Computed values

[r2SCAN meta-GGA] AgPtAsS2 (space group Cmc21): avg. Bader charge (Ag) = 0.44 e, avg. Bader charge (Pt) = 0.08 e, avg. Bader charge (As) = 0.56 e, avg. Bader charge (S) = -0.54 e
[r2SCAN meta-GGA] TiNiPdPt (space group I-4m2, No. 119): avg. Bader charge (Ti) = 1.57 e, avg. Bader charge (Ni) = -0.07 e, avg. Bader charge (Pd) = -0.53 e, avg. Bader charge (Pt) = -0.97 e
[r2SCAN meta-GGA] UMnGa5 (space group P4/mmm, No. 123): avg. Bader charge (U) = 1.21 e, avg. Bader charge (Mn) = 0.21 e, avg. Bader charge (Ga) = -0.28 e
[r2SCAN meta-GGA] LiIr(SO4)2 (space group C2/m): avg. Bader charge (Li) = 0.93 e, avg. Bader charge (Ir) = 1.63 e, avg. Bader charge (S) = 4.06 e, avg. Bader charge (O) = -1.33 e
[r2SCAN meta-GGA] Hf2AuIn (space group P4/mmm, No. 123): avg. Bader charge (Hf) = 1.14 e, avg. Bader charge (Au) = -1.45 e, avg. Bader charge (In) = -0.83 e
[r2SCAN meta-GGA] ScNb2 (space group I4/mmm, No. 139): avg. Bader charge (Sc) = 1.31 e, avg. Bader charge (Nb) = -0.65 e
[r2SCAN+rVV10] Ba2MnPuS5 (space group Cmc2_1, No. 36): avg. Bader charge (Ba) = 1.48 e, avg. Bader charge (Mn) = 1.18 e, avg. Bader charge (Pu) = 1.93 e, avg. Bader charge (S) = -1.22 e
[r2SCAN meta-GGA] K3Ir2H9 (space group P6_3/mmc, No. 194): avg. Bader charge (K) = 0.83 e, avg. Bader charge (Ir) = 0.12 e, avg. Bader charge (H) = -0.30 e
[r2SCAN meta-GGA] ScZr3Rh12 (space group P4/mmm, No. 123): avg. Bader charge (Sc) = 1.61 e, avg. Bader charge (Zr) = 1.76 e, avg. Bader charge (Rh) = -0.57 e
[r2SCAN meta-GGA] La21Cr8Sn7C12 (space group R3m, No. 160): avg. Bader charge (La) = 1.43 e, avg. Bader charge (Cr) = 0.65 e, avg. Bader charge (Sn) = -2.01 e, avg. Bader charge (C) = -1.77 e
[r2SCAN meta-GGA] YPd4Sn12 (space group Im-3, No. 204): avg. Bader charge (Y) = 1.63 e, avg. Bader charge (Pd) = -0.89 e, avg. Bader charge (Sn) = 0.16 e
[r2SCAN+U] FeSbO4 (ferric antimonate) (space group Cmmm, No. 65): avg. Bader charge (Fe) = 2.01 e, avg. Bader charge (Sb) = 3.08 e, avg. Bader charge (O) = -1.27 e
[r2SCAN meta-GGA] Zr3TiO (space group Pm-3m, No. 221): avg. Bader charge (Zr) = 0.50 e, avg. Bader charge (Ti) = 0.06 e, avg. Bader charge (O) = -1.57 e
[r2SCAN meta-GGA] ZrOs2 (space group P63/mmc): avg. Bader charge (Zr) = 1.68 e, avg. Bader charge (Os) = -0.84 e
[r2SCAN+rVV10] La8Bi5As (space group I-4, No. 82): avg. Bader charge (La) = 1.28 e, avg. Bader charge (Bi) = -1.68 e, avg. Bader charge (As) = -1.86 e
[r2SCAN meta-GGA] Sc6PS5 (space group C2/m, No. 12): avg. Bader charge (Sc) = 1.65 e, avg. Bader charge (P) = -2.03 e, avg. Bader charge (S) = -1.57 e